Calculated properties

## orthorhombic B2Co3Ta (space group Imma)
DFT-r2SCAN results
d ln μ/d ln V of the magnetic moment μ: 4.99
bulk modulus of elasticity: 287 GPa

## Zr6RhCu5 (space group Cmmm)
DFT-r2SCAN results
d ln μ/d ln V of the magnetic moment μ: 4.34
bulk modulus of elasticity: 131 GPa

## Co4Pt5 (space group I4/mmm)
DFT-r2SCAN results
d ln μ/d ln V of the magnetic moment μ: 0.37
bulk modulus of elasticity: 242 GPa

## tetragonal LaTiY (space group P4/nmm)
DFT-r2SCAN results
d ln μ/d ln V of the magnetic moment μ: 1.08
bulk modulus of elasticity: 41.1 GPa